First-principles data

At the RPBE//rev-vdW-DF2 level, the reaction Ru(C2H5)Cp(CO)2* → Ru(C2H5)(CO)2* + (Cp)* on Ru(0001) (remark: this method puts whole depositions too far uphill) shows an energy of reaction with all species adsorbed separately of -1.29 eV.

At the r²SCAN+rVV10 level, monoclinic (P21/c) ZrO2 with Si on 6.25% of the cation sites and Ti on 6.25% of the cation sites (stress-free, one quasi-random Zr28Si2Ti2O64 cell) (remark: the monoclinic phase is strongly distorted) shows an effective number of nearest neighbors of Si of 4.4, an average bond length of Si of 1.718 Å, an effective number of nearest neighbors of Zr of 6.4, an average bond length of Zr of 2.127 Å, an effective number of nearest neighbors of Ti of 5.3 and an average bond length of Ti of 1.950 Å.

According to DFT-LDA, wurtzite Al0.75Sc0.25N with silicon substituted on 6.25% of cation sites and a compensating cation-vacancy concentration of 2.08% of cation sites (single-domain (0001) epitaxial film, +2% biaxial strain, alloy modeled by one Al32Sc12Si3N48 SQS) (remark: not checked against measurements) has a piezoelectric constant e33 of 3.30 C/m², a piezoelectric constant e31 of -0.57 C/m², a piezoelectric constant e15 of -0.16 C/m² and an effective piezoelectric stress coefficient e31,f of a clamped film of -3.01 C/m².

At the transition-state theory on r²SCAN-D4//PBE0-D3(BJ) level, the gas-phase reaction Ga(OMe)3 + NH3 → Ga(NH2)(OMe)2 + MeOH (remark: not checked against measurements; the saddle lies below the separated products; the reactants first form a complex; the barrier from the reactants' complex may be much higher) shows a lg(k′/s⁻¹) at 200 °C and 100 Pa coreactant partial pressure, pseudo-first-order of 5.9, a lg(k′/s⁻¹) at 300 °C and 100 Pa coreactant partial pressure, pseudo-first-order of 5.3 and a lg(k′/s⁻¹) at 400 °C and 100 Pa coreactant partial pressure, pseudo-first-order of 4.9.

According to r²SCAN-D4//ωB97X-D3(BJ), the gas-phase abstraction Al(N(CH3)2)3 + OH → Al(CH3NCH2)(N(CH3)2)2 + H2O has a 298 K reaction enthalpy of -117.8 kJ mol⁻¹.

According to r²SCAN+rVV10, wurtzite AlN with zirconium substituted on 6.25% of cation sites and a compensating cation-vacancy concentration of 2.08% of cation sites (single-domain (0001) epitaxial film, -2% biaxial strain, alloy modeled by one Al44Zr3N48 SQS) (remark: this method missed its lab check) has a clamped-film piezoelectric coefficient d33,f along the film normal of 5.71 pm/V.

At the harmonic transition-state theory on optB88-vdW//rev-vdW-DF2 level, the reaction Al(CH3CH(CH2)CH3)2(EtCp)* → Al(CH3CH(CH2)CH3)(EtCp)* + CH3CH(CH2)CH3* on Al-terminated RuAl(100) (remark: the same calculation in rev-vdW-DF2 missed its lab check on barriers) shows a log10(k_f/s⁻¹) at 200 °C of 6.2, a log10(k_f/s⁻¹) at 300 °C of 7.1, a log10(k_f/s⁻¹) at 400 °C of 7.8, a common logarithm of the rate constant of the back reaction in s⁻¹ per site, at 300 °C and unit coverages of 7.3 and a log10 γ at 300 °C, γ = reaction probability per gas-surface collision of 0.0.

According to r²SCAN-D4//ωB97X-D3(BJ), the gas-phase dissociative ionization e⁻ + SbCl2(NMe2) → SbCl2⁺ + NMe2 + 2 e⁻ (remark: not checked against measurements) has a reaction threshold energy from thermochemistry at 0 K of 10.51 eV.

According to CCSD(T)//PBE0-D3(BJ), the gas-phase reaction Ti(tBu)(OMe)3 → Ti(OMe)3 + tBu has a ΔH_diss(298 K) of the bond of 220.0 kJ mol⁻¹.

At the r²SCAN with HSE06 band edges level, In(Nb) in B-niobium pentoxide [C2/c] (dopant-favourable growth limit, (Δμ_In, Δμ_Nb) = (-3.31, -7.36) eV with respect to the elements) (remark: not checked against measurements) shows a defect formation energy at the valence band maximum (q = 0) of 4.20 eV, a defect formation energy at the valence band maximum (q = -2) of 6.18 eV and a defect formation energy at mid-gap of 2.12 eV.

According to r²SCAN+rVV10, the reaction H2O → OH* + H* (dissociative adsorption) on clean amorphous InGaZnO4 surface (cell area 1.16 nm²) (remark: one patch of a glass that a learned potential made) has a length of the newly formed H–O bond in the product of 0.98 Å and a length of the newly formed O–Zn bond in the product of 1.98 Å.

At the PBEsol ΔSCF on r²SCAN geometries level, the (O(i)–S(Si)) defect complex in Si (silicon) (charge +2, atom: O with 2 Si at 1.60 to 1.64 Å, part of the defect) (remark: such values missed their lab check; one k-point can split like atoms by about 0.3 eV) shows an O 1s BE shift referenced to the O_i defect with charge 0 of 0.94 eV.

At the r²SCAN ΔSCF on r²SCAN+rVV10 geometries level, an Al atom (bonded to 2 C, and to 2 Ni of the surface) of intact adsorbed AlHMe2 on bare NiAl(110) (coverage 1.08 per nm²) (remark: not checked against measurements; partly dissociated, with a bond stretched by over 18%) shows a core-level Al 2p3/2 binding-energy shift (relative to Al bonded to H and 2 C in gaseous AlHMe2, after adding the adsorbate-free surface's work function) of -2.72 eV, an initial-state part of the Al 2p3/2 shift (relative to Al bonded to H and 2 C in gaseous AlHMe2, after adding the adsorbate-free surface's work function) of 0.42 eV and a final-state (screening) part of the Al 2p3/2 shift (relative to Al bonded to H and 2 C in gaseous AlHMe2, after adding the adsorbate-free surface's work function) of -3.14 eV.

At the DD-PBE0 level, a single F-for-O substitution in an amorphous oxide with cation composition In:Ga:Zn = 2:1:3 (site: O, original bonds: O–Zn 1.85 Å, O–Zn 2.10 Å, O–In 2.15 Å) (remark: a learned potential made the glass; not checked against measurements; one site in one model; includes a lasting rearrangement of the glass) shows a transition level (1-/1+) below E_c of -0.89 eV.

At the RPBE//rev-vdW-DF2 level, Pt(CH3)(CO)* → Pt(CH3)* + CO* on Pt(111) (remark: this method puts whole depositions too far uphill) shows an energy of reaction with all species adsorbed separately of 0.02 eV.

According to r²SCAN+rVV10, the short-circuited Mo(110)/Pca2_1-Hf0.5Zr0.5O2(001)/Mo(110) heterostructure (8 cation planes thick, ordered alloy, bcc Mo strained to fit the film, abrupt single-domain model, polarization counted from cubic fluorite, polarized from bottom to top, with one O moved from the film's outermost layer into the electrode at the top interface, one per 79 Å², neutral cell, planes counted from the interface that the polarization points away from) (remark: not checked against measurements) has an avg. cation Bader charge, cation plane no. 1 of 2.45 e, an avg. cation Bader charge, cation plane no. 2 of 2.67 e, an avg. cation Bader charge, cation plane no. 3 of 2.67 e, an avg. cation Bader charge, cation plane no. 4 of 2.67 e, an avg. cation Bader charge, cation plane no. 5 of 2.67 e and an avg. cation Bader charge, cation plane no. 6 of 2.67 e.